{"formula": "titanium rhodium silicide (TiRhSi)", "sg": "Pnma", "case": "(112) surface plane", "xc": "r2SCAN", "surface energy per unit area [J m⁻²]": 2.12}